Computed values

formula & symmetry & method & remark & magnetic moment per atom [μB per atom] \\
\hline
marcasite-type OsP2 & Pnnm & r²SCAN & - & 0.00 \\
HfTa$_{5}$Al$_{2}$ & P$\bar{4}$m2 & r²SCAN & - & 0.00 \\
AgMg$_{2}$AlTe$_{4}$ & I$\bar{4}$2m & HSE06 & - & 0.00 \\
HfVP & Pnma & r²SCAN & - & 0.00 \\
Li3Ag5Si4P8 & I-4c2 & r²SCAN & - & 0.00 \\
Rh2Sb & Fm-3m & r²SCAN & - & 0.00 \\
LaNb$_{7}$O$_{19}$ & P321 & HSE06 & - & 0.00 \\
HfPd$_{2}$Ag$_{3}$ & P4/mmm & PBEsol & - & 0.00 \\
SrTa2Si4O14 & P21 & r²SCAN & - & 0.00 \\
AgCuHgGeTe$_{4}$ & I$\bar{4}$ & r²SCAN & - & 0.00 \\
RbMn$_{4}$O$_{8}$ & C2/m & r²SCAN & the magnetic order is undecided & 0.00 \\
KBaTiNbO$_{6}$ & Pmn2$_{1}$ & r²SCAN & - & 0.00 \\
Sc$_{2}$S & P$\bar{3}$m1 & r²SCAN & - & 0.00 \\
MgNb$_{2}$N$_{3}$ & P6$_{3}$/mcm & PBEsol & - & 0.00 \\
Rb$_{6}$BaSnNb$_{6}$O$_{21}$ & R3 & r²SCAN & - & 0.00 \\
La$_{2}$Si$_{2}$P$_{5}$H & P2$_{1}$ & r²SCAN & - & 0.00 \\
LiCu$_{3}$Re$_{6}$Te$_{3}$Se$_{6}$S$_{2}$ & R$\bar{3}$c & r²SCAN & - & 0.00 \\
CoFe$_{3}$S$_{4}$ & P$\bar{4}$2m & r²SCAN & - & 0.00 \\
LaGe & Cmcm & r²SCAN & - & 0.00 \\
Al3(As4O6)(AsO4)3 & P-43n & r²SCAN & - & 0.00 \\
ZnGa$_{2}$SiAs$_{4}$ & I$\bar{4}$ & r²SCAN & - & 0.00 \\
Cu$_{6}$Zn$_{2}$Al & P$\bar{3}$m1 & r²SCAN & - & 0.00 \\
Na$_{2}$InAlSn$_{4}$ & P2$_{1}$ & r2SCANh & - & 0.00 \\
Sc4S3 & Cmmm & r²SCAN & - & 0.00 \\
Ca2LuSe2S & P-3m1 & r²SCAN & - & 0.00 \\
ZnW$_{6}$O$_{12}$ & R$\bar{3}$ & r2SCANh & - & 0.00 \\
TlSe-type InGaTe2 & I4/mcm & r2SCAN+rVV10 & - & 0.00 \\
NaAlGe$_{2}$Si & P3m1 & r2SCAN+rVV10 & - & 0.00 \\
Ca$_{4}$TlPb$_{3}$ & P4/mmm & r²SCAN & - & 0.00 \\
Ba3GeO & Pm-3m & r2SCAN+rVV10 & - & 0.00 \\
CsInSb$_{3}$As & P1 & r2SCAN+rVV10 & - & 0.00 \\
HgCd$_{3}$Se$_{4}$ & I$\bar{4}$2m & r2SCAN+rVV10 & - & 0.00 \\